Calculations on S on Sb's site at the Sb core of the 30° Shockley partial in GaSb in F-43m (Burgers vector 1/6⟨112⟩, line along ⟨110⟩, glide plane (111), core structure: glide set, with its core atoms paired along the line, one defect per 17.3 Å of line) with HSE06 on r2SCAN geometries (remark: not checked against measurements; an electronic state is unsure) yield a most stable charge state (at the core, Fermi level at mid-gap) of -1 e and a most stable charge state (in the bulk, Fermi level at mid-gap) of 1 e.
Calculations on S substituting for C at the C core of a 30° Shockley partial in SiC in F-43m, cubic (Burgers vector 1/6⟨112⟩, line along ⟨110⟩, glide plane (111), core structure: glide set, with its core atoms paired along the line, one defect per 12.3 Å of line) with HSE06 on r2SCAN geometries (remark: not checked against measurements) yield a most stable charge state (at the core, Fermi level at mid-gap) of 1 e, a most stable charge state (in the bulk, Fermi level at mid-gap) of 2 e, a transition level above the bulk valence band (+2/+1, at the core) of 0.90 eV and a transition level above the bulk valence band (+1/0, at the core) of 1.31 eV.